Calculated properties

Formula	Symmetry	Case	lab value	Theory	Largest spin moment on one atom [μB]
spinel CoCr2O4	Fd-3m	-	-	revTPSS	2.769
NiO	R-3m	-3% biaxial strain in the (0001) plane	unstrained NiO (NaCl type, rhombohedrally distorted, R-3m): ordered moment = 1.8 μB (for Ni)	LAK	1.592
Au	-	(111)-oriented slab, approximately 9 Å thick, with Mo on the outermost Au sites	-	revPBE	0.000
NaIO2F2	Cmcm	Hg_Na, substitution level 1/4	-	LAK	0.474